Simulation summary

formula & symmetry & system & theory & result \\
\hline
CuV$_{2}$F$_{12}$ & P-1, triclinic & - & BEEF-vdW & highest spin moment of any atom 0.721 Bohr magnetons \\
NiAs-type PtSn & P6$_{3}$/mmc, hexagonal & Ge atom occupying a Sn lattice site, 25% Ge substitution & r²SCAN & density of states within about 0.4 eV of the Fermi energy 0.369 states/eV per atom \\
Sc$_{8}$AgGa$_{2}$ & C2/m, monoclinic & (110) face, 4.4-Å-thick slab & r²SCAN & work function 3.21 eV \\
RuFeSi & Cmcm, orthorhombic & (100) face, 3.8-Å-thick slab & rVV10+SOC & magnetic moment 0.63 Bohr magnetons per atom \\